A C atom (bonded to 2 H, N and C; one of 2 alike) of intact adsorbed trimethyl(pyrrolidino)silane on hydroxylated (001) surface of anatase TiO2 with 4.7 terminal OH groups per nm² (adsorbed at an areal density of 0.78/nm²) was studied in PBEsol ΔSCF on r2SCAN+rVV10 geometries (remark: not checked against measurements; the real surface's full reconstruction is left out; at best metastable, as a reacted form is lower), where its core-level C 1s binding-energy shift (relative to C bonded to 2 H, N and C in gaseous SiMe3(NC4H8)) equals -0.60 eV. Within RPBE at r2SCAN's lattice, Sn on Ga's site next to interstitial F in wurtzite GaN (space group P63mc) (charge +1, C1 symmetry, local vibrational mode: the 2nd highest of 3, in a phonon gap) (remark: its lab check passed, but had no case like this) is found to have a harmonic vibrational wavenumber of 451 cm-1. the aqueous cleavage of the Si-Si bond of Si(OH)3-SiH2PH2 (a cluster model of phosphorus-doped silicon) by water (associative pathway in pure water, 3 extra explicit H2O) was studied in ωB97M-V/SMD//B3LYP-D4 (remark: this method missed its lab check), where its ΔE_elec of the product complex vs. separated reactants equals -143.5 kJ mol⁻¹. Within r2SCAN on r2SCAN+rVV10 geometries, reacted Pt(MeCp)Me3 (split into C8H13Pt (on Ge and Si) and CH3 (on Si)) on bare Si0.5Ge0.5(100), with buckled dimers (p(2×2)) (coverage 0.82 per nm²) (remark: one random arrangement of the alloy; other products may be lower) is found to have an adsorption-induced vacuum level shift ΔE_vac (relative to the surface without adsorbate) of -1.13 eV. Within PBEsol (partly with r2SCAN force constants) + T-matrix, a P interstitial in β-Si3N4 (q = +2, spin S = 1/2) (remark: not checked against measurements; the defect's scattering is probably a little low; a charged defect's resonance can depend on the cell's size; leaves out scattering by the defect's spin or reorientation; this method makes the pure crystal's conductivity far too high) is found to have a f_res,min from the phonon scattering phase shifts, sharp or broad resonance of 3.8 THz. Within DD-r2SCAN, a pair made of an Al dopant on a Si site and a F interstitial in α-quartz SiO2 (space group P3_221) (overall spin moment 1 μB when the defect charge is -1, 0 μB when it is -2) (remark: it has rearranged away from the named sites; the pair isn't bound at some charges; such values missed their lab check) is found to have a relaxation energy in charge state -1, from the equilibrium geometry of charge state -2 of 1.85 eV and a relaxation energy in charge state -2, from the equilibrium geometry of charge state -1 of 2.13 eV. Within r2SCAN+rVV10, La,Sc-codoped polar orthorhombic (Pca2_1) ZrO2 with La on 6.25% and Sc on 6.25% of the cation sites and compensating vacancies on 3.12% of the O sites (all stresses relaxed to zero, one SQS model Zr28La2Sc2O62, homogeneous (not domain-wall) switching with polar and spacer layers swapped) (remark: a more distorted form of the stress-free polar phase is lower; includes an atom's hop to another site) is found to have a mean displacement of the anion sublattice relative to the cation sublattice of 0.487 Å and an anion effective charge Z_eff averaged over its displacement of -1.97 e. an extra Sc atom in hydrogenated amorphous silicon carbide (SiC:H) with 42% H (charge +3, mean over cells' lowest sites) was studied in r2SCAN meta-GGA (remark: the glass is a bond-switching model; charge or spin leaves the guest in some cells), where its N↑ − N↓ equals 0.0 μ_B. Within HSE06 hybrid DFT, a pair made of a F dopant on an O site and a Zr vacancy in zircon-type ZrSiO4 (charge 0, spin 1/2, about C1 symmetry, nucleus: Zr with 8 O at 2.13 to 2.28 Å, 4.16 Å from the atom with the most spin) (remark: this charge is never the stable one) is found to have a quadrupole interaction constant eQV_zz/h for zirconium-91 of -15.4 MHz, an asymmetry parameter η of 0.47 and a spin density integrated over the atom's Voronoi cell of 0.000 electrons. Within PBEsol on r2SCAN geometries, an Ir dopant on a N site in tetragonal Nb4N3 (space group I4/mmm) (lowest of the nonequivalent sites, elemental-reference or zero-vacancy-energy bounds for the rich limits, equilibrium with other compounds disregarded) (remark: not checked against measurements) is found to have a solution energy of Ir under Nb-rich conditions, relative to bulk Ir of 4.57 eV and a solution energy of Ir under N-rich conditions, relative to bulk Ir of 7.28 eV. Within r2SCAN meta-GGA, the (1 0 1) facet of tetragonal ZrAl3 (space group I4/mmm) (D023 structure, 15.6 Å slab, with a stepped cut in a cell of 8.00 × 9.06 Å at 77°, on one of the slab's two faces, for the outermost Al atom) is found to have a Bader partial charge QB (min. of 2 distinct values) of -0.37 e, a Bader partial charge QB (max. of 2 distinct values) of -0.19 e, a shortest Al-Al distance, lower of its 2 distinct values of 2.55 Å and a shortest Al-Al distance, higher of its 2 distinct values of 2.591 Å. A Si dangling bond (backed by two Si and one O) (charge -1; 0.6 Å into the Si from the interface; nearest its centre are Si at 0.0 Å, O at 1.8 Å and Si at 2.3 Å) in a stack of Al2O3-covered Si(001) was studied in PBEsol on HSE06 geometries (remark: atoms' shifts narrowly missed their lab check; one small model of the interface), where its defect-induced initial-state ΔEB(Si 2p) for one atom at a distance of 0.0 Å from the defect center equals -0.53 eV, its defect-induced initial-state ΔEB(O 1s) for one atom at a distance of 1.8 Å from the defect center equals 0.22 eV, its initial-state contribution to the defect-induced Si 2p binding-energy shift ΔEB of an individual atom 2.3 Å from the defect center (algebraically lower of 2 distinct shifts at that distance) equals -0.18 eV, its defect-induced initial-state Si 2p binding-energy shift for one atom 2.3 Å from the defect center (higher-valued of 2 site types at that distance) equals -0.06 eV, its defect-induced initial-state ΔEB(Al 2p) for one atom at a distance of 2.4 Å from the defect center equals -0.12 eV and its initial-state contribution to the defect-induced O 1s binding-energy shift ΔEB of an individual atom 3.3 Å from the defect center (algebraically lower of 2 distinct shifts at that distance) equals -0.56 eV.